First-principles data

the dissociation of adsorbed NH3 into adsorbed NH2 and H on Mo(321) with 1.2 preadsorbed ethylbenzene molecules per nm² (1.67 nm² cell, PhEt: ethylbenzene) was studied in harmonic transition-state theory on r2SCAN+rVV10//rev-vdW-DF2 (remark: the same calculation in rev-vdW-DF2 missed its lab check on clean surfaces' barriers), where its 200 °C forward rate constant, log10(k/s⁻¹) equals 7.8, its 300 °C forward rate constant, log10(k/s⁻¹) equals 8.5, its 400 °C forward rate constant, log10(k/s⁻¹) equals 9.0 and its base-10 logarithm of the per-site reverse rate constant in s⁻¹ at 300 °C and unit coverages equals -5.8.

RuF5* → RuF4* + F* on Ru(0001) precovered with 4.9 C2H5/nm² (periodic surface cell of 1.02 square nanometres) was studied in harmonic transition-state theory on rev-vdW-DF2 (remark: this method missed its lab check on clean surfaces' barriers; the layer rearranges into a higher form than its reference, and a lower one may exist; the layer has a lower arrangement that the search missed; the search may have missed a lower arrangement of the layer; may be too fast, as any rise to the separated fragments isn't counted; further bonds break past the saddle), where its 200 °C forward rate constant, log10(k/s⁻¹) equals 10.6, its 300 °C forward rate constant, log10(k/s⁻¹) equals 11.1 and its 400 °C forward rate constant, log10(k/s⁻¹) equals 11.4.